First-principles data

With LDA, we obtain for Y$_3$RhPd$_2$Ga$_3$ [P-62m] a calculated band gap of 0.00 eV.
Calculations on Tl2RuCl2Br4 [C2/m] (-0.75% biaxial strain in the (010) plane) with SOGGA yield a calculated band gap of 0.00 eV.